Calculated properties

SnMnS3 [P21/m] by HSE06 hybrid DFT -> magnetic moment 0.6 μB/atom
NbMnAl [P63/mmc] by DFT-LDA -> volume 14 Å³/atom
NbPdSi [Pnma], +2% (001) biaxial strain by DFT-LDA -> density of states within about 0.4 eV of the Fermi level 0.571 states/eV per atom
Cu4AgGa [Cmmm] by DFT (PBEsol) -> lowest optical phonon at the zone centre (negative if imaginary) -52.99 cm⁻¹
Co2Ru4Ni6Cu3 [C2/m], uniaxial strain ε = -2.25% along [010] by HSE12 -> magnetic moment 0.9 μB/atom
La4Sc2O [I4/mmm] by DFT-LDA -> volume 29 Å³/atom
Y2Ir6B [Fm-3m], +2% biaxial strain in the (001) plane by mTASK -> density of states within about 0.2 eV of the Fermi level 0.413 states/eV per atom
anatase titanium dioxide by MS0 -> onset of strong absorption (10 per μm) 3.505 eV, reflectance at 589 nm 19.51 %, refractive index at 589 nm 2.583, extinction coefficient at 589 nm 0.000, refractive index at 193 nm 1.944, extinction coefficient at 193 nm 1.051 [experiment: refractive index = 2.55 (anatase, visible)]